DFT results

## Ruddlesden-Popper Sr2CoO4
DFT (r2SCAN) results
remark: the magnetic order is undecided
largest atomic moment: 1.95 μB
magnetisation: 0.29 T
size of the spin polarisation at Fermi level: 41 %

## Mo5SiB2 [I4/mcm], (001) surface
r²SCAN+rVV10 results
surface energy: 3.2 J/m²

## GaSb/AlGa3Sb4 (cation first, ε = +2.1% in AlGa3Sb4)
DFT (PBEsol) results
size of the barrier's strain: 2.29 %

## KZrTe2 [R-3m, no. 166]
r²SCAN+rVV10 results
energy of formation: -1.2 eV per atom

## scheelite yttrium lithium fluoride
r²SCAN+rVV10 results
hole self-trapping energy: 1.80 eV
depth of the self-trapped hole's level: 4.22 eV
hole hopping barrier: 0.00 eV

## LiSi2N3 [Cmc21]
DFT (r2SCAN) results
density: 3.00 g/cm³
energy above competing phases: -108 meV/atom
cohesive energy: 5.54 eV/atom

## Ba3ZrO5 [P4/mmm]
DFT (PBE) results
energy of formation: -2.9 eV per atom

## Cs2CaMgCl6 [P4/mmm]
r²SCAN+rVV10 results
hole self-trapping energy: 1.12 eV
depth of the self-trapped hole's level: 3.16 eV